Calculated properties

r2SCAN+rVV10 run on monoclinic Ni₂LaCa₃ (C2/m) finished: nearest-neighbour Ni–Ni distance = 2.37 Å, first-neighbor distance r(La–Ni) = 2.76 Å, first-neighbor distance r(Ca–Ni) = 2.91 Å
r2SCAN+rVV10 run on LaGdH2I4 (P-6m2) finished: first-neighbor distance r(Gd–H) = 2.38 Å, first-neighbor distance r(La–H) = 2.38 Å, first-neighbor distance r(Gd–I) = 3.17 Å, first-neighbor distance r(La–I) = 3.25 Å